Simulation summary

Formula; Symmetry; Case; Theory; Remark; Result
rhombohedral LaAlO3; R-3c, rhombohedral; Sr_La–N_O complex; HSE06; N_O–Sr_La(+6) may not be converged; binding energy for N_O^•••• + Sr_La^•• → (N_O–Sr_La)^•••••• (energy released on pairing) 1.28 eV
monoclinic ZrO2; -; Sr_Zr–Cl_O complex; r²SCAN; "Cl_O–Sr_Zr(+1) is lower with its parts further apart; the host may rearrange around Sr_Zr(0)"; binding energy for Cl_O^• + Sr_Zr^× → (Cl_O–Sr_Zr)^• (energy released on pairing) 0.59 eV
β-Ga2O3; -; V_O–Ge_Ga complex; HSE06; Ge_Ga–v_O(+3) is lower with its parts further apart; "binding energy for Fermi level at the host's own trapped hole's level (energy released on pairing) -0.78 eV; binding energy for EF = Ev + Eg/2 (energy released on pairing) -0.78 eV"
theta-Al2O3; -; V_O–V_O complex; r²SCAN; "v_O–v_O(+4) is lower with its parts further apart; v_O–v_O(+4) may not be converged"; binding energy for V_O^•• + V_O^•• → (V_O–V_O)^•••• (energy released on pairing) -1.35 eV